Calculated properties

With r²SCAN, we obtain for the (001) surface of CoNiGa8 [P4/mmm] (no spin) a surface energy σ of 0.7 J m⁻².

With r²SCAN, we obtain for Rb2CdZn2GeTe6(0 1 1) [#19] (remark: perhaps lowered by a distortion) a surface energy σ of 0.2 J m⁻².

Calculations on SrCl2F4(1 1 0) [#70] with r²SCAN yield a surface energy σ of 0.2 J m⁻².

Calculations on La2NdGa3Al2O12(0 0 1) [#142] with r²SCAN yield a surface energy σ of 1.4 J m⁻².

With r2SCAN+rVV10, we obtain for the (2 0 3) surface of carbon bisulfide (CS2) [#64] a surface energy σ of 0.1 J m⁻².

Calculations on Ba3Bi2O(1 1 0) [#63] with r2SCAN+rVV10 yield a surface energy σ of 0.5 J m⁻².

With GGA-PBEsol, we obtain for NaY2Hf4C2N5(0001) [#166] (remark: may be polar) a surface energy σ of 1.7 J m⁻².

Calculations on NiCu5Be7(0001) [#160] (spin-unpolarized) with r²SCAN yield a surface energy σ of 2.0 J m⁻².

Calculations on Mg2Mo3O8(11-20) [#186] with r²SCAN yield a surface energy σ of 1.5 J m⁻².

Calculations on Ag3Zn3In(1 0 7) [#107] with r²SCAN yield a surface energy σ of 0.8 J m⁻².

Calculations on α-mercury(I) molybdate(2 4 -1) with r²SCAN yield a surface energy σ of 0.3 J m⁻².

With r²SCAN, we obtain for the (010) surface of NdYO2(O2) [Cm] a surface energy σ of 1.3 J m⁻².

Calculations on the (10-11) surface of chromium dinitride (CrN2) [#194] (spin-unpolarized) with r²SCAN (remark: may be polar) yield a surface energy σ of 2.8 J m⁻².

Calculations on the (001) surface of Sr6PbFe4O10Cl6 [P4/mmm] with r2SCAN+U yield a surface energy σ of 0.0 J m⁻².

Calculations on orthorhombic strontium zirconium trioxide(0 1 0) [#62] with r²SCAN yield a surface energy σ of 1.2 J m⁻².

Calculations on the (132) surface of Ag3TeSe2 [Imm2] with GGA-PBEsol (remark: perhaps lowered by a distortion) yield a surface energy σ of 0.3 J m⁻².